compound & symmetry & case & experiment & theory & remark & result \\
\hline
AlB2-type TaB2 & P6/mmm & - & - & rSCAN & - & mean density of states in a window of roughly ±0.2 eV centred on E_F 0.323 states/eV per atom; mean magnitude of the group velocity on the Fermi surface 9.022 10⁵ m/s \\
Ba2CuPtSb2 & No. 187 & - & - & HSE06 & - & mean density of states in a window of roughly ±0.2 eV centred on E_F 0.288 states/eV per atom; shear modulus (VRH average) 27.24 GPa; Hill-averaged Young's modulus 69.99 GPa; elastic stiffness constant C11 108.8 GPa; elastic stiffness constant C12 58.79 GPa; elastic stiffness constant C13 24.31 GPa \\
gamma-Nb4N3 & I4/mmm & - & - & MS-B86bl & - & mean density of states in a window of roughly ±0.2 eV centred on E_F 0.393 states/eV per atom \\
BaIrO3 & No. 194 & - & - & HSE06 & - & mean density of states in a window of roughly ±0.2 eV centred on E_F 0.362 states/eV per atom \\
B2CRh2Y & No. 139 & 20 GPa & - & GGA-PBEsol & - & mean density of states in a window of roughly ±0.2 eV centred on E_F 0.316 states/eV per atom \\
AuCdY4Zn2 & No. 25 & biaxial ε_∥ = +2.25%, (100) plane & - & r²SCAN & - & mean density of states in a window of roughly ±0.2 eV centred on E_F 0.744 states/eV per atom; total energy per atom referenced to zero strain 6.772 meV per atom; direction-averaged in-plane stress σ_ip (positive for tension) 2.132 GPa \\
rocksalt CTa & No. 225 & - & - & MS1 & - & mean density of states in a window of roughly ±0.2 eV centred on E_F 0.300 states/eV per atom; mean magnitude of the group velocity on the Fermi surface 9.920 10⁵ m/s \\
GaPtZr4 & No. 97 & - & - & BLYP & - & mean density of states in a window of roughly ±0.2 eV centred on E_F 1.056 states/eV per atom \\
Al4CoCu4Ni & No. 8 & - & - & MS1 & - & mean density of states in a window of roughly ±0.2 eV centred on E_F 0.499 states/eV per atom \\
N4Sc2TaZr & No. 10 & +2.25% uniaxial deformation along [001], cell otherwise fixed & - & GGA-PBEsol & - & mean density of states in a window of roughly ±0.2 eV centred on E_F 0.275 states/eV per atom; total energy per atom referenced to zero strain 7.740 meV per atom; uniaxial normal stress (compression negative) 10.00 GPa \\
Ga5RuU & No. 123 & - & - & v2-sregTM & not the ground state; doubtful: the run may have ended in a false, metastable or unconverged electronic or spin state & mean density of states in a window of roughly ±0.2 eV centred on E_F 0.747 states/eV per atom; spin polarisation near the Fermi level 27.15 %; highest spin moment of any atom 1.806 μB \\
Cu5Si & No. 38 & - & - & GGA-PBEsol & - & mean density of states in a window of roughly ±0.2 eV centred on E_F 0.270 states/eV per atom \\
Cu2MgNb & No. 225 & - & - & GGA-PBEsol & - & mean density of states in a window of roughly ±0.2 eV centred on E_F 0.544 states/eV per atom; mean magnitude of the group velocity on the Fermi surface 4.257 10⁵ m/s; shear modulus (VRH average) 59.87 GPa; Hill-averaged Young's modulus 156.4 GPa; elastic stiffness constant C11 178.3 GPa; elastic stiffness constant C12 113.0 GPa \\
MnP-type AsMo & - & +1.5% uniaxial deformation along [010] & - & r²SCAN & - & mean density of states in a window of roughly ±0.2 eV centred on E_F 0.539 states/eV per atom; total energy per atom referenced to zero strain 2.047 meV per atom; uniaxial normal stress (compression negative) 2.559 GPa \\
Cu3IrPt2 & No. 47 & cell parameters taken from CoPt2Cu3 & - & LDA & - & mean density of states in a window of roughly ±0.2 eV centred on E_F 0.703 states/eV per atom \\
MnTiW & No. 107 & biaxial ε_∥ = +2%, (110) plane & - & SCAN & - & mean density of states in a window of roughly ±0.2 eV centred on E_F 0.417 states/eV per atom; mean magnitude of the group velocity on the Fermi surface 5.268 10⁵ m/s \\
AgIn5La & No. 123 & -2.25% biaxial strain parallel to (001), zero out-of-plane strain & - & GGA-PBEsol & doubtful & mean density of states in a window of roughly ±0.2 eV centred on E_F 0.413 states/eV per atom \\
NiSi2TiV2 & No. 166 & biaxial ε_∥ = -4.5%, (0001) plane & - & r²SCAN & doubtful: the average over energy may be far from the value at the Fermi level itself, and can even change the other way & mean density of states in a window of roughly ±0.2 eV centred on E_F 0.808 states/eV per atom \\
CrRuV6 & No. 123 & - & - & HSE06 & - & mean density of states in a window of roughly ±0.2 eV centred on E_F 0.717 states/eV per atom \\
FeIr3Ga2 & P4/mmm & -1% biaxial strain in the (110) plane & - & GGA-PBEsol & - & mean density of states in a window of roughly ±0.2 eV centred on E_F 0.481 states/eV per atom; spin polarisation near the Fermi level -50.77 %; highest spin moment of any atom 3.002 μB; total energy per atom referenced to zero strain 3.737 meV per atom; direction-averaged in-plane stress σ_ip (positive for tension) -4.368 GPa \\
PdSe & No. 166 & cell parameters taken from PtSe & - & SCAN & - & mean density of states in a window of roughly ±0.2 eV centred on E_F 0.528 states/eV per atom; mean magnitude of the group velocity on the Fermi surface 6.573 10⁵ m/s \\
rocksalt CTi & - & - & shear modulus 186 GPa (single crystal, 298 K, carbon-deficient, C/Ti 0.91), Young's modulus 440 GPa, C11 500 GPa (cubic, single crystal, 298 K), C12 110 GPa (single crystal), C44 180.9 GPa (single crystal, 298 K) & BLYP & - & mean density of states in a window of roughly ±0.2 eV centred on E_F 0.150 states/eV per atom; shear modulus (VRH average) 166.0 GPa; Hill-averaged Young's modulus 401.1 GPa; elastic stiffness constant C11 450.3 GPa; elastic stiffness constant C12 118.4 GPa; elastic stiffness constant C44 166.0 GPa \\
CoGaO6Sr & No. 149 & cell parameters taken from SrIrGaO6 & - & OFR2 & - & mean density of states in a window of roughly ±0.2 eV centred on E_F 0.731 states/eV per atom; spin polarisation near the Fermi level -100 %; highest spin moment of any atom 1.239 μB \\
Co4IrTa & No. 216 & - & - & LDA & - & mean density of states in a window of roughly ±0.2 eV centred on E_F 1.765 states/eV per atom; spin polarisation near the Fermi level -48.80 %; highest spin moment of any atom 0.839 μB \\
HfMnAu6 & C2/m & +1.2% uniaxial strain along [010] & - & GGA-PBEsol & - & mean density of states in a window of roughly ±0.2 eV centred on E_F 0.411 states/eV per atom; spin polarisation near the Fermi level -13.22 %; highest spin moment of any atom 4.113 μB; total energy per atom referenced to zero strain 0.574 meV per atom; uniaxial normal stress (compression negative) 0.878 GPa \\
CaCoGe2Ru & No. 119 & +0.8% uniaxial deformation along [001] & - & SCAN+rVV10 & - & mean density of states in a window of roughly ±0.2 eV centred on E_F 0.566 states/eV per atom \\
Ga3Mn2 & No. 164 & biaxial ε_∥ = -1.2%, (0001) plane & - & v2-sregTM & - & mean density of states in a window of roughly ±0.2 eV centred on E_F 0.694 states/eV per atom; spin polarisation near the Fermi level 23.45 %; highest spin moment of any atom 1.877 μB \\
Al8Pb & No. 139 & - & - & SCAN+rVV10 & - & mean density of states in a window of roughly ±0.2 eV centred on E_F 0.393 states/eV per atom \\
La2YBiTe2 & Imm2 & -1.2% uniaxial strain along [001] & - & HSE12 & - & mean density of states in a window of roughly ±0.2 eV centred on E_F 0.414 states/eV per atom; total energy per atom referenced to zero strain 0.813 meV per atom; uniaxial normal stress (compression negative) -0.671 GPa \\
BGdPd3 & No. 221 & - & - & PBEsol+SOC & - & mean density of states in a window of roughly ±0.2 eV centred on E_F 0.778 states/eV per atom \\
PdSi2V2 & No. 127 & - & - & r2SCAN+rVV10 & - & mean density of states in a window of roughly ±0.2 eV centred on E_F 0.830 states/eV per atom \\
CPV3 & No. 63 & biaxial ε_∥ = -0.5%, (001) plane & - & r²SCAN & - & mean density of states in a window of roughly ±0.2 eV centred on E_F 0.687 states/eV per atom; total energy per atom referenced to zero strain 0.609 meV per atom; direction-averaged in-plane stress σ_ip (positive for tension) -1.877 GPa \\